Calculated properties

Fe/TaC(100) (single adatom, bare surface) by r2SCAN+rVV10 => shortest distance to an C atom at the most stable adsorption site 1.85 Å, adsorption height at the most stable site, measured from the clean surface's topmost atom 1.74 Å, Bader charge at the lowest-energy site 0.07 e, unsigned Hirshfeld spin moment of the adatom in its ground-state adsorption site 3.29 μ_B